Computed values

According to MACE-MPA-0 (machine-learned potential), Ti₂Co₃NiAl₆ [I4mm] has a modulus of rigidity (Hill average) of 87.77 GPa, an E_Hill of 223.2 GPa, a maximum zone-centre phonon frequency ω_max of the modelled cell of 354.1 1/cm, an E_mix (ref. TiNi₂Al₃ and TiCo₂Al₃, both P4/mmm) of 3.307 meV per atom, a νH of 0.271 and a polycrystalline longitudinal sound velocity of 7.342 km s⁻¹.